Within rev-vdW-DF2, atomic H on F-precovered Ru(0001) (11.8 F/nm²) (1.02 nm² cell) is found to have a closest H(ads)–Ru(surf) contact of 1.86 Å.